Calculated properties

CaCu2Zn3 (P6/mmm, #191), Va_Ca^0 defect, 36-atom cell, chemical potentials of the pure elements | PET-MAD-S 1.6 (machine-learned potential) | formation energy: 2.78 eV
MgTi3O6, (11-20) surface slab, film thickness ~8 Å, plane indexed on the ordered lattice | PBEsol | calculated smallest direct gap: 0.216 eV
TaMoSe3Te, sheet | PBEsol | electron affinity: 5.07 eV
β-cristobalite SiO2 (I-42d, #122) | r2SCANh | calculated widest gap near the Fermi level: 7.342 eV | calculated gap between filled and empty levels: 7.342 eV [experiment: SiO2 (phase not stated): band gap 9.0 eV (indirect)]
Ba2Pd6AuB (R-3m, #166), Pd_Au^0 defect, 40-atom cell, chemical potentials of the pure elements | PBEsol (remark: doubtful) | formation energy: 0.65 eV
BeCu2I4(101) surface (I-42m, #121), 15.8 Å slab | r2SCAN+D4 | calculated smallest direct gap: 3.034 eV
Mo2GeSi3 (P4mm), (110) surface, 4.6 Å film | r2SCAN | calculated band gap: 0.00 eV
YbHg2 (P6/mmm, #191) | HSE06 | calculated band gap: 0.00 eV
NbMoSSe3 (Pmm2, #25) | GFN1-xTB (tight binding) | density of states within about 0.4 eV of the Fermi level: 0.615 states/eV per atom
ScPd2Pb (Fm-3m) | HSE12 | density of states within about 0.4 eV of the Fermi level: 0.336 states/eV per atom
TaW2 (C2/m) | optPBE-vdW (remark: doubtful: it includes the strain energy of another functional's geometry) | formation energy: -0.09 eV per atom
MgZrAl(10-10) surface (P-62m, #189), 20.4 Å slab | HSE06 | work function: 3.94 eV